First-principles data

hybrid DFT (HSE06) run on O vacancy near the amorphous SiO2/amorphous InGaZnO4 interface (model 2), z = 0.5 Å into a-InGaZnO4 (z = 0 at interface 1), bonding neighbors: 1 In, 1 Si, 1 Zn (remark: one site in one model; a metastable level; the glass itself may hold the carrier; includes a wider rearrangement of the stack; not converged with the cell's size; this method missed its lab check) finished: Et − Ev (+1/0), a-InGaZnO4 = 2.51 eV, energy from the +1/0 transition level up to the amorphous InGaZnO4 CBM = 0.11 eV, Et − Ev (+1/0), a-SiO2 = 3.98 eV, energy from the +1/0 transition level up to the amorphous SiO2 CBM = 3.49 eV
hybrid DFT (HSE06) run on H interstitial near the amorphous Al2O3/amorphous InGaZnO4 interface, amorphous Al2O3 layer, 5.2 Å away from interface 2, bonded to 1 oxygen when the charge is +1 and to 3 aluminum when it is -1 (remark: one site in one model; one charge is only metastable; its depth differs with its charge; this method missed its lab check) finished: Et − Ev (+1/-1), a-InGaZnO4 = 3.88 eV, energy from the +1/-1 transition level up to the amorphous InGaZnO4 CBM = -1.26 eV, Et − Ev (+1/-1), a-Al2O3 = 3.57 eV, energy from the +1/-1 transition level up to the amorphous Al2O3 CBM = 1.87 eV
TASK run on an O vacancy with added S near the interface of amorphous HfO2 on amorphous InGaZnO4, 0.8 Å into the amorphous InGaZnO4 from interface 1 (remark: one site in one model; a metastable level in HSE06; the glass itself may hold the carrier; the passivant doesn't stay bonded at the defect; includes a wider rearrangement of the stack; the same calculation in HSE06 missed its lab check) finished: Et − Ev (+4/+3), a-InGaZnO4 = 2.30 eV